Computed values

Compound; System; Theory; Remark; Result
oxidative addition of HF to Rh(C2H4)(acac) in the gas phase, giving RhH(C2H4)(acac)F; acac: acetylacetonate; PBE0-D3(BJ)//ωB97X-D3(BJ); "the same calculation in ωB97M-V missed its lab check on transition metals' reaction enthalpies; a species has a lower, rearranged form"; enthalpy of reaction at 298 K -47.2 kJ mol⁻¹
abstraction reaction CH3 + Ir(Me-amd)(CO)2 → CH4 + Ir(CH3NC(CH2)NCH3)(CO)2 (gas phase); Me-amd: N,N'-dimethylacetamidinate; ωB97M-V//ωB97X-D3(BJ); this method missed its lab check on transition metals' reaction enthalpies; "enthalpy of reaction at 298 K -35.9 kJ mol⁻¹; molar Gibbs energy change on reaction at 100 °C and a pressure of 1 bar -31.9 kJ mol⁻¹; molar Gibbs energy change on reaction at 200 °C and a pressure of 1 bar -31.1 kJ mol⁻¹; molar Gibbs energy change on reaction at 300 °C and a pressure of 1 bar -30.4 kJ mol⁻¹; molar Gibbs energy change on reaction at 400 °C and a pressure of 1 bar -29.6 kJ mol⁻¹"
gas-phase ligand-exchange reaction SiH2I2 + SiCl(CH3)3 → SiH2ClI + SiI(CH3)3; -; r2SCAN-D4//ωB97X-D3(BJ); not checked against measurements; enthalpy of reaction at 298 K 3.4 kJ mol⁻¹
protolytic elimination of H2 from SiH2Cl2 + CH3C(O)OH to form SiHCl2OC(CH3)(O) in the gas phase; -; PW6B95-D3(BJ)//ωB97X-D3(BJ); -; enthalpy of reaction at 298 K -82.4 kJ mol⁻¹